Computed values

r2SCAN meta-GGA gives Sr2Y2Sn2O (space group I4/mmm) a perceptual lightness L* of 70, an a* value of -7, a CIE 1976 b* coordinate of -1 and a CIE 1976 a,b chroma of 7.
r2SCAN+rVV10 shifted to the HSE06 gap predicts that trigonal TiP2O6F2 (space group P-3) has a refractive index extrapolated to infinite wavelength of 1.71, a high-frequency relative permittivity of 2.93, an optical constant n at 589 nm of 1.75, a long-wavelength refractive-index anisotropy of 0.092, a birefringence at 589 nm of 0.104 and a constringence of 28.
r2SCAN meta-GGA gives orthorhombic Sc6MgPt5 (space group Immm) a N(E_F) with SOC of 0.58 per eV per atom and a spin-orbit-corrected cohesive energy E_coh of 5.41 eV/atom.
r2SCAN+rVV10 predicts that monoclinic Ba6P3ICl2 (space group C2/m) has an iodine electric field gradient (V_zz) of -4.28 ×10²¹ V/m², a quadrupole asymmetry parameter for iodine of 0.44, an absolute value of eQV_zz/h at the iodine nucleus of 71.3 MHz, an I NQR frequency ν_NQR (highest line) of 20.7 MHz, a chlorine electric field gradient (V_zz) of -0.58 ×10²¹ V/m² and a quadrupole asymmetry parameter for chlorine of 0.45.
r2SCAN+U gives NiMoO4·H2O (space group C2/c) a T_CW of -45 K.
r2SCAN meta-GGA gives cubic MgRu4Sb12 (space group Im-3) (remark: metallic, and in good metals electrons carry most of the heat) a B/G of 3.25, a v_l of 4.24 km/s, a shear-wave speed c_s of 1.98 km/s, an average sound velocity of 2.23 km/s, a Debye temperature of 230 K and a minimum phonon thermal conductivity of 0.55 W/(m K).
r2SCAN meta-GGA predicts that monoclinic Ca3Al2Ge4 (space group C2/m) has a plasma frequency ω_p of 0.40 eV, a r.m.s. Fermi speed of 2.87 ×10⁵ m/s, an electrical resistivity times electron MFP of 961 ×10⁻¹⁶ Ω m², a smallest intraband plasma frequency of 0.24 eV, a max. plasma freq. of 0.50 eV and a resistivity × MFP along the best axis of 668 ×10⁻¹⁶ Ω m².
r2SCAN meta-GGA gives orthorhombic Cu3ScO6 (space group Cmmm) a hydrostatic pressure coefficient of the energy gap of -0.5 meV/GPa, a calculated hydrostatic deformation potential of the gap (dE_g/dlnV) of 0.09 eV, a calculated slope of the minimum direct gap vs. ln(V/V_0) of 0.20 eV, a relative change in magnetic moment per unit volumetric strain, (dM/M)/(dV/V) of 0.00 and a bulk modulus B of 192 GPa.